Computed values

With PET-MAD-S 1.6 (machine-learned potential), we obtain for a nanosheet of ZrPI (biaxial strain ε∥ = +3%) a lowest q = 0 optical phonon frequency ν_opt (minus sign if imaginary) of 79.07 cm^-1.
With PET-OMAD-S (machine-learned potential), we obtain for MgCd₂SSe₂ [Imm2, no. 44] (biaxial ε∥ = -3.6%, (001) plane) a lowest q = 0 optical phonon frequency ν_opt (minus sign if imaginary) of 36.44 cm^-1.
Calculations on K₂AuBiI₆ [Fm-3m, no. 225] with PET-OMAD-S (machine-learned potential) yield a lowest q = 0 optical phonon frequency ν_opt (minus sign if imaginary) of -29.51 cm^-1.
With DFT-PBE, we obtain for hcp magnesium [P6₃/mmc, no. 194] (P = 8 GPa) a lowest q = 0 optical phonon frequency ν_opt (minus sign if imaginary) of 159.6 cm^-1.
Calculations on 1T-tin diselenide [P-3m1, no. 164] (-2.25% uniaxial strain parallel to [1-100]) with PBE+D3(BJ) yield a lowest q = 0 optical phonon frequency ν_opt (minus sign if imaginary) of 121.7 cm^-1.
Calculations on lithium oxide (Li₂O) [Pn-3m, no. 224] with DFT-r2SCAN yield a lowest q = 0 optical phonon frequency ν_opt (minus sign if imaginary) of -94.10 cm^-1.
With DFT-PBE, we obtain for purple plague (AuAl₂) (+1.5% uniaxial strain parallel to [001]) a lowest q = 0 optical phonon frequency ν_opt (minus sign if imaginary) of 216.4 cm^-1.
Calculations on Sb₂Se₂Te [R-3m, no. 166] (under biaxial strain of +2% in the (0001) plane, other dimensions fixed) with PET-MAD-S 1.6+D3(BJ) (machine-learned potential) yield a lowest q = 0 optical phonon frequency ν_opt (minus sign if imaginary) of 56.21 cm^-1.
Calculations on delta′-niobium nitride with DFT-PBEsol yield a lowest q = 0 optical phonon frequency ν_opt (minus sign if imaginary) of 177.9 cm^-1.
With PET-OMat-S (machine-learned potential), we obtain for MnCrC2 [Amm2] a lowest q = 0 optical phonon frequency ν_opt (minus sign if imaginary) of 199.7 cm^-1.
With DFT-PBEsol, we obtain for SrMg₂In [P4/mmm, no. 123] a lowest q = 0 optical phonon frequency ν_opt (minus sign if imaginary) of 78.44 cm^-1.
With DFT-PBE, we obtain for CaF2 [Fm-3m] (+2% biaxial strain in the (001) plane) a lowest q = 0 optical phonon frequency ν_opt (minus sign if imaginary) of 209.2 cm^-1.
Calculations on w-aluminum nitride (in the GaN lattice) with PET-OMAD-S (machine-learned potential) yield a lowest q = 0 optical phonon frequency ν_opt (minus sign if imaginary) of 229.5 cm^-1.
Calculations on GaYN₂ [P3m1, no. 156] with DFT-PBEsol yield a lowest q = 0 optical phonon frequency ν_opt (minus sign if imaginary) of 119.1 cm^-1.
With SevenNet-0 (machine-learned potential), we obtain for EuNb₂O₆ [P4/mmm, no. 123] a lowest q = 0 optical phonon frequency ν_opt (minus sign if imaginary) of -67.61 cm^-1.
With PET-OMat-S (machine-learned potential), we obtain for PdNiGe2 [Pmn21] a lowest q = 0 optical phonon frequency ν_opt (minus sign if imaginary) of 82.40 cm^-1.
With DFT-PBE, we obtain for rutile tin dioxide [P4₂/mnm, no. 136] (-1.5% uniaxial strain parallel to [001]) a lowest q = 0 optical phonon frequency ν_opt (minus sign if imaginary) of 107.8 cm^-1.
Calculations on PdAu₇ [Cmmm, no. 65] with PET-OMAD-S (machine-learned potential) yield a lowest q = 0 optical phonon frequency ν_opt (minus sign if imaginary) of 61.54 cm^-1.
With DFT (LDA), we obtain for tetranickel nitride (Ni₄N) [Pm-3m, no. 221] a lowest q = 0 optical phonon frequency ν_opt (minus sign if imaginary) of 105.9 cm^-1.
With PET-MAD-S 1.6 (machine-learned potential), we obtain for Mg₁₀Al₃Tl [Cm, no. 8] a lowest q = 0 optical phonon frequency ν_opt (minus sign if imaginary) of 59.47 cm^-1.
Calculations on InTe [P63/mmc] (+0.75% uniaxial strain along [11-20]) with r²SCAN+rVV10 yield a lowest q = 0 optical phonon frequency ν_opt (minus sign if imaginary) of 15.62 cm^-1.
With DFT-r2SCAN, we obtain for ordered Mg₀.₂₅Zn₀.₇₅O [P3m1, no. 156] a lowest q = 0 optical phonon frequency ν_opt (minus sign if imaginary) of 74.22 cm^-1.
Calculations on AlBN2 [P3m1] (-2.4% biaxial strain in the (0001) plane) with DFT-PBE yield a lowest q = 0 optical phonon frequency ν_opt (minus sign if imaginary) of 302.8 cm^-1 and an average high-frequency dielectric constant of 4.920.
With SevenNet-l3i5 (machine-learned potential), we obtain for Ni₃Os [I4/mmm, no. 139] a lowest q = 0 optical phonon frequency ν_opt (minus sign if imaginary) of 181.5 cm^-1.